{"formula": "K2CuP", "sg": "Cmcm", "xc": "PBEsol", "proportion of the expansion from γ > 0 modes offset by γ < 0 modes at 300 K in PBEsol [%]": 0.0, "PBEsol adiabatic pressure derivative of temperature (∂T/∂p)_S at 300 K [K/GPa]": 17.1}
{"formula": "LaNi2ZnAl4", "sg": "Immm", "xc": "PBEsol", "density [g/cm^3]": 5.39, "density of states at the Fermi energy [per eV per atom]": 0.39}
{"formula": "Rb2W4O13", "sg": "Cmm2", "xc": "r2SCAN", "mean atomic volume [Å^3/atom]": 15}
{"formula": "Sr4In3Ge4", "sg": "C2/m", "xc": "r2SCAN", "magnetization M [μB/atom]": 0.0}
{"formula": "CaMgSi", "sg": "F-43m", "xc": "DD-r²SCANH", "excess of the smallest direct bandgap over the fundamental bandgap at the DD-r2SCANH level [eV]": 0.57}
{"formula": "Ba2BiNbO6", "sg": "Fm-3m", "xc": "r2SCAN", "effective hole mass m_h* along the direction of largest mass [mₑ]": 0.37, "energy separation between the highest and second-highest valence bands at the VBM k-point [eV]": 1.94, "minimum energy separation to the next conduction band for states near the CBM [eV]": 0.11, "minimum energy spacing between the highest and second-highest valence bands near the band edge [eV]": 1.80}
{"formula": "TlGeBrCl2", "sg": "Cm", "xc": "r²SCAN+rVV10", "remark": "without LO-TO splitting", "highest-frequency Γ mode without LO–TO splitting [1/cm]": 225}
{"formula": "KTlSb2Te4", "sg": "R-3m", "xc": "derived from perturbation theory for the dielectric response (r²SCAN)", "maximum refractive index n over all polarization directions": 4.59, "average Sb BEC [e]": 6.13}
{"formula": "Cs2ZnGeS4", "sg": "C2", "xc": "r2SCAN", "ion-clamped dielectric constant (r²SCAN)": 3.69}
{"formula": "In2HfCl6", "sg": "Fm-3m", "xc": "r²SCAN+rVV10", "mean atomic volume [Å^3/atom]": 27}
{"formula": "CaCu2Te2", "sg": "P-3m1", "xc": "r2SCAN", "mean atomic volume [Å^3/atom]": 24}
{"formula": "BeCO3", "sg": "P2_1", "xc": "r²SCAN+rVV10", "density [g/cm^3]": 2.35, "cohesion energy [eV/atom]": 6.01}
{"formula": "Sr2LaAlO5", "sg": "Pna2_1", "xc": "r2SCAN", "density [g/cm^3]": 5.32, "formation energy ΔE_cp relative to the most competing phases [meV per atom]": 14, "cohesion energy [eV/atom]": 6.14}
{"formula": "LaY", "sg": "P6_3/mmc", "xc": "r2SCAN", "density [g/cm^3]": 5.44}
{"formula": "MgPt2Be", "sg": "P4/mmm", "xc": "PBEsol", "resistivity ρ at 300 K [μΩ·cm]": 4}
{"formula": "Lu2OSI2", "sg": "P2_1/m", "xc": "r²SCAN+D4", "magnetization M [μB/atom]": 0.0}